{"compound": "LaCu2P2", "space_group": "I4/mmm", "system": "(101) surface, 11.0 Å film", "method": "HSE06 hybrid DFT", "calculated band gap [eV]": 0.00}
{"compound": "LiLaO2", "space_group": "P4/nmm", "method": "DD-RSH-CAM", "calculated band gap [eV]": 3.83}
{"compound": "LaRh2P2(100) surface", "space_group": "P4/nmm", "system": "12.5 Å slab", "method": "HSE06 hybrid DFT", "calculated band gap [eV]": 0.00}
{"compound": "V4MoMn5(110) surface", "space_group": "P4/mmm", "system": "8.1 Å slab", "method": "DFT (PBEsol)", "calculated band gap [eV]": 0.00}
{"compound": "KScRu2O6", "space_group": "Imm2", "system": "(100) surface, 5.6 Å film", "method": "PBEsol+DMFT", "calculated band gap [eV]": 0.00}
{"compound": "CaIr2In7", "space_group": "I4/mmm", "system": "(100) surface, 9.1 Å film", "method": "r2SCAN meta-GGA", "calculated band gap [eV]": 0.00}
{"compound": "K2CN2(100) surface", "space_group": "C2/m", "system": "8.1 Å slab", "method": "HISS", "calculated band gap [eV]": 3.17}
{"compound": "ScHCl", "space_group": "R-3m", "system": "ultrathin sheet, 2-layer", "method": "N12", "calculated band gap [eV]": 0.00}